Calculated properties

| Formula | Symmetry | System | Theory | Remark | Ionization potential [eV] |
|---|---|---|---|---|---|
| Rb2AgAuH6 | I4/mmm | (100) surface, 8.7 Å film | LDA | - | 4.97 |
| InGa4PSb4 | R3m | (11-20) surface, 8.6 Å film | r²SCAN | - | 4.88 |
| TlSe-type InGaSe2 | - | (100) slab, 4.0 Å thick film | HSE06 | - | 5.72 |
| monoclinic SnBiSbTe4 | P2/m | freestanding sheet, layer count 2 | HISS | - | 5.15 |
| orthorhombic BeSiN2 | Pna21 | (010) surface, 11.5 Å film | HLE17 | - | 7.66 |
| AcAt3 | - | (0001) film, about 12 Å thick | r²SCAN | - | 5.82 |
| trigonal SrCa2O3 | P-3m1 | (10-10) slab, 9.0 Å thick film | HLE17 | - | 3.69 |
| monoclinic CdSbI | P21/m | freestanding sheet, layer count 2 | LDA | - | 5.33 |
| orthorhombic In2AlAs3 | C2221 | (110) slab, 5.6 Å thick film | rMS-RPBEl | doubtful: the cells may differ in a second way, such as a distortion that only some of them made, so their differences needn't come from the stated change | 4.34 |
| LiH2N | - | nickel dopant on a lithium site in a sheet, 25% Ni doping | v2-sregTM | - | 3.94 |
| orthorhombic In2STe2 | Imm2 | (100) slab, 8.7 Å thick film | PBEsol | - | 5.43 |
| orthorhombic LaO3 | Cmcm | (001) slab, 4.2 Å thick film | PBEsol | - | 4.65 |
| orthorhombic BiF2Cl | Cmcm | (001) slab, 10.8 Å thick film | HSE06 | - | 8.83 |
| rhombohedral Na2PdCl6 | R-3 | freestanding sheet, 1L nanosheet | LDA | - | 7.90 |
| tetragonal Mg3BN3 | P4/mmm | (110) slab, 10.9 Å thick film | HSE06 | - | 4.26 |
| monoclinic Cu2HfSe3 | C2/m | (110) slab, 3.7 Å thick film | HSE06 | - | 6.22 |
| monoclinic AgMnO2 | C2/m | (010) slab, 8.6 Å thick film | HSE06 | not the ground state | 5.18 |
| monoclinic Pt4S3Se3Te2 | Cm | freestanding sheet, layer count 2 | HSE06+D3(BJ) | doubtful | 5.54 |
| tetragonal TlAlPo2 | I4/mcm | (101) slab, 5.4 Å thick film | LDA | - | 4.67 |
| trigonal InAl3As3Sb | P3m1 | (11-20) slab, 4.2 Å thick film | LDA | - | 5.54 |
| tetragonal Ga4AlSb5 | I-4 | (100) slab, 19.4 Å thick film | HISS | - | 5.29 |
| trigonal ZrSn2Se6 | P-31m | freestanding sheet, 1L nanosheet | rVV10 | - | 6.20 |
| tetragonal Cu2CrSe4 | I-42m | freestanding sheet, 1L nanosheet | r²SCAN+rVV10 | - | 5.10 |
| monoclinic PbGe2F6 | C2/m | (010) slab, 6.9 Å thick film | LDA | doubtful: the cells may differ in a second way, such as a distortion that only some of them made, so their differences needn't come from the stated change | 7.11 |